| formula | space group | system | theory | remark | result |
|---|---|---|---|---|---|
| rutile tin(IV) oxide | - | substitutional N impurity at the O site, charge +3, spin 1, about C1 symmetry, nucleus: N with 1 O at 1.27 Å and 1 Sn at 2.22 Å, part of the defect and with the most spin | DFT-HSE06 | this charge is never the stable one | principal ¹⁴N hyperfine value (smallest in size) -7.42 MHz; principal ¹⁴N hyperfine value (middle in size) 39.4 MHz; principal ¹⁴N hyperfine value (largest in size) 55.7 MHz; core-polarization part of the isotropic ¹⁴N hyperfine coupling -35.1 MHz |
| low-cristobalite SiO2(101) with 4.9 F per nm² | - | etch step (*O)2SiF2 + HF(g) + H2O(g) → (*O)SiF3 + *OH + H2O(g) (HF breaking the Si-O back bond, with H2O as the proton's relay; once the site has reacted with 1 HF), 1.63 nm² cell | HSE06-D3(BJ)//r²SCAN+rVV10 | not checked against measurements | co-adsorption energy of both molecules before reaction (negative if bound) -0.80 eV; reaction energy (from the separated reactants to the separated products) -0.13 eV; reaction energy (from the separated reactants to the separated products, at the best site found) -0.41 eV; reaction energy (from the separated reactants to the adsorbed products, before desorption) -0.58 eV |
| pair of neutral Ag and Pt atoms in vacuum | - | lowest electronic state found, positive if the Pt end is positive | scalar-relativistic r²SCAN | - | dipole moment (1.5 Å apart) 0.11 D; dipole moment (1.6 Å apart) -0.40 D; dipole moment (1.8 Å apart) -1.19 D; dipole moment (2 Å apart) -1.56 D; dipole moment (2.2 Å apart) -1.77 D; dipole moment (2.4 Å apart) -2.15 D |
| amorphous SiOCN containing 11 atomic percent hydrogen (modeled as Si40O40N18C10H14) | - | reaction Si-N + HCl → Si-Cl + H-N of one molecule with one Si-N bond, lowest found in a search over such bonds | PBE0-D3(BJ) on r²SCAN+rVV10 geometries | barely checked against measurements; the glass is a bond-switching model; probably about 0.2 eV too low, to judge by coupled cluster on molecules; the attacked bond doesn't fully break | transition-state energy (relative to the free gas and the empty glass) -0.49 eV |
| gas-phase dissociative electron attachment e⁻ + GeCl3(NEt2) → GeCl2(NEt2) + Cl⁻ | - | - | ωB97M-V//ωB97X-D3(BJ) | not checked against measurements | thermochemical threshold energy at 0 K 0.19 eV |
| short-circuited Hf(0001)/Pca2_1-HfO2(001)/Hf(0001) heterostructure | - | 8 cation planes thick, hcp Hf strained to fit the film, abrupt single-domain model, polarization counted from cubic fluorite, at the interface that the polarization points away from | r²SCAN+rVV10 | not checked against measurements; the electrode is strained by up to 5.6% | distance from the film's outermost cations to the electrode's first plane 2.90 Å; buckling of the electrode's first plane 0.29 Å; Bader charge of the nearer half of the electrode 5.83 e/nm²; mean Bader charge of the film's outermost O -1.38 e; greatest height of the film's O beyond its outermost cations 1.67 Å |
| the aqueous cleavage of the Ge-Sn bond of GeF3-SnH3 (a cluster model of GeSn) by HF | - | 3 further explicit waters, etchant at 1 mol/L, associative path | PBE0-D3(BJ)/SMD//B3LYP-D4 | this method missed its lab check | Gibbs energy of the fourth intermediate relative to the separated reactants (with the bond broken and a new group on the center, 25 °C) 166.1 kJ/mol; Gibbs energy of the product complex relative to the separated reactants (25 °C) 38.6 kJ/mol |
| polar orthorhombic (Pca21) HfO2 | - | (001) film at +1% biaxial strain | DFT-PBEsol | not checked against measurements | lattice constant a 5.281 Å; lattice constant b 5.068 Å; lattice constant c 5.010 Å |
| polar orthorhombic (Pca21) ZrO2 with Sr on 3.12% of the cation sites and compensating vacancies on 1.56% of the O sites | - | (001) film at -3% biaxial strain, one quasi-random Zr31SrO63 cell, single domain, axis 1 the long one and 3 along the polarization as counted from fluorite | DFT-r2SCAN | not checked against measurements | elastic constant C11 434 GPa; elastic constant C22 357 GPa; elastic constant C33 397 GPa; elastic constant C23 147 GPa; elastic constant C13 137 GPa; elastic constant C12 199 GPa |
| ordinary near-interface As–As bond in Al2O3/In0.5Ga0.5As(001) (As-terminated substrate) | - | 1.2 Å into the In0.5Ga0.5As from interface 2, the lower As-terminated (001) face of In0.5Ga0.5As against Al2O3, total charge 0, reaction: As-As + H2O → As-OH + H-As | DFT-r2SCAN | one path at one site in one model; an end point may not be fully relaxed; a doubtful saddle; no saddle lies above both ends; more than one step, with one saddle converged; the path dips below its start; not checked against measurements | forward barrier 0.58 eV |
| the aqueous cleavage of the Si-N bond of Si(NHSiH3)2F-NHSiH3 (a cluster model of silicon nitride) by water (helped by ethylenediamine) | - | 3 further explicit waters, etchant at 1 mol/L, associative path | LC-ωPBE-D3(BJ)/SMD//B3LYP-D4 | this method missed its lab check | Gibbs energy of the reactant complex relative to the separated reactants (25 °C) 27.4 kJ/mol; Gibbs energy of the first transition state relative to the separated reactants (Si-O forms, 25 °C) 49.4 kJ/mol; Gibbs energy of the first intermediate relative to the separated reactants (adduct, 25 °C) 28.7 kJ/mol; Gibbs energy of the second intermediate relative to the separated reactants (adduct, 25 °C) 6.5 kJ/mol; Gibbs energy of the third transition state relative to the separated reactants (H transfer, 25 °C) 25.7 kJ/mol; Gibbs energy of the third intermediate relative to the separated reactants (adduct, 25 °C) 11.1 kJ/mol |
| an extra In atom in amorphous SiOCN with 11% H | - | charge +1, mean over cells | DD-PBE0 on r²SCAN geometries | not checked against measurements; the glass is a bond-switching model | barrier to migrate 10 Å from its lowest site 1.31 eV |
| W (wolfram) | No. 229 | vanadium at a substitutional site | PBEsol + defect scattering theory | spin-orbit coupling would change it | residual resistivity in the dilute limit 0.162 μΩ cm per at.% |
| polar orthorhombic (Pca21) ZrO2 with Si on 6.25% of the cation sites | - | (001) film at -3% biaxial strain, one quasi-random Zr30Si2O64 cell, single domain, axis 1 the long one and 3 along the polarization as counted from fluorite | r²SCAN+rVV10 | functionals disagree widely | clamped-ion piezoelectric constant e33 0.59 C/m²; internal-strain part of the piezoelectric constant e33 -0.58 C/m² |
| bare TiN(100) surface | - | ordered monolayer of the phosphonic acid C18H39O3P (R-PO(OH)2 → RPO3* + H2, R = octadecyl), 3.74 molecules per nm², 1 per cell | optB88-vdW on rev-vdW-DF2 geometries | not checked against measurements; noisy by about 0.05 eV | work function of the uncoated surface 3.20 eV |
| Si (elemental silicon) | No. 227 | interstitial Fe at the perfect 60° dislocation, Burgers vector 1/2⟨110⟩, line along ⟨110⟩, glide plane (111), core structure: glide set, with a 5/7 ring and its core atoms paired along the line, one defect per 15.4 Å of line | dielectric-dependent r²SCAN hybrid on r²SCAN geometries | the same calculation in r2SCAN missed its lab check | binding energy to the dislocation (positive if they attract, charge +1) 0.22 eV |
| bare β-Si3N4(10-10) | - | etch step HCl(g) → Cl (on 1 Si) + H (on 1 N) (HCl splitting its H-Cl bond, starting over Si and N), 1.32 nm² cell | HSE06-D3(BJ)//r²SCAN+rVV10 | - | calculated gap of the thin slab with its surface states (before the step) 2.73 eV; highest occupied level of the slab (before the step, relative to vacuum) -5.69 eV; lowest unoccupied level of the slab (before the step, relative to vacuum) -2.96 eV; calculated gap of the thin slab with its surface states (at the transition state) 2.77 eV; calculated gap of the thin slab with its surface states (with the products adsorbed) 2.80 eV |
| 4H-carborundum | - | substitutional Co impurity at the C site, 4H polytype, quasi-cubic (k) C site, charge -1, Co relaxed off the site, like an interstitial beside a vacancy, no free-carrier scattering, averaged over directions | r²SCAN + T-matrix and Boltzmann transport | this method missed its lab check on dopants that give free carriers; the defect's scattering is probably a little low | lattice thermal conductivity at 300 K (1e17 defects/cm³) 426 W/(m K); lattice thermal conductivity at 300 K (1e18 defects/cm³) 404 W/(m K); lattice thermal conductivity at 300 K (1e19 defects/cm³) 302 W/(m K); lattice thermal conductivity at 300 K (1e20 defects/cm³) 147 W/(m K) |
| Mg on Ta's site in amorphous Ta50N32O18 | - | mean over sites | RPBE on r²SCAN geometries | not checked against measurements; a learned potential made the glass; sites were chosen for an easy hop of the host's atom | binding energy to a neighbouring Ta vacancy (positive if they attract) 0.22 eV |
| aqueous-phase silicon–oxygen bond scission by F⁻ in silicon oxynitride modeled as the Si(OSiH3)2(NH2)-OSiH3 cluster | - | 3 further explicit waters, etchant at 1 mol/L, associative path | PBE0-D3(BJ)/SMD//B3LYP-D4 | this method missed its lab check | Gibbs energy barrier at 25 °C (largest rise from the reactants or any minimum reached first) 75.9 kJ/mol; log10 of the Eyring rate per bond in s⁻¹ (25 °C, 1 mol/L of etchant) -0.5 |
| a free-standing (101) film of 8 cation layers cut from monoclinic (P21/c) Hf0.5Zr0.5O2 | - | Hf and Zr in alternate planes, bare | one-shot HSE06 on r²SCAN+rVV10 orbitals and geometries | this method missed its lab check; the k-mesh can miss a band edge | ionisation energy (from the bulk band edge, mean of both faces) 6.96 eV |
| amorphous mixed oxide of indium, gallium and zinc in the atomic proportions 4:2:3 | - | In atom (neighbours O at 2.05, 2.07, 2.13 and 2.14 Å; H at 2.00 Å; nearest metal In at 3.30 Å; 2.0 Å from the defect) at interstitial H (charge -1; as H on metal; nearest metals In at 2.0 Å, In at 2.0 Å, In at 2.3 Å, Zn at 3.0 Å and Zn at 3.0 Å) | DFT-r2SCAN | such values missed their lab check, which had only other elements; a learned potential made the glass; usually not the lowest form at this charge; includes a lasting rearrangement of the glass | quadrupole coupling C_Q of ¹¹⁵In -219 MHz; field-gradient asymmetry η 0.36 |
| amorphous InGaZnO4 of low density (5.24 g/cm³) | - | O atom (neighbours Zn at 1.92 Å (which has 3 O), Zn at 2.07 Å (5 O), In at 2.15 Å (5 O), In at 2.18 Å (4 O); 2.98 Å from the defect) at interstitial H (charge -1; as H on metal; nearest metals In at 1.7 Å, Ga at 3.1 Å, Ga at 3.5 Å, Zn at 3.7 Å and Ga at 3.7 Å) | HSE06 ΔSCF on r²SCAN geometries | not checked against measurements; a learned potential made the glass; usually not the lowest form at this charge; without the cell's charged background, about 0.2 eV higher per unit of positive charge | core-level O 1s binding-energy shift (relative to its element's mean in the defect-free film) 0.26 eV |
| vacuum-separated ZrO2 (001) slab containing 6 cation planes and constructed from the non-centrosymmetric orthorhombic structure (space group Pca2_1) | - | polar axis c, at -1.5% biaxial strain, with 1 × (OH⁻ added on the positive face and H⁺ added on the negative face) per 26 Å² cell | r²SCAN+rVV10 | not checked against measurements | surface energy (mean of both faces, relative to the equally strained crystal and free H2O at 0 K) 1.43 J/m2; energy relative to the bulk monoclinic (P21/c) phase without strain and free H2O at 0 K 441.5 meV per cation; energy of the equally strained crystal that it was cut from relative to the bulk monoclinic (P21/c) phase without strain 57.5 meV per cation |